DFT results

MACE-MPA-0 (machine-learned potential) run on ThAu (space group Cmcm), +0.5% biaxial strain in the (001) plane finished: cell volume per atom = 27 Å³ per atom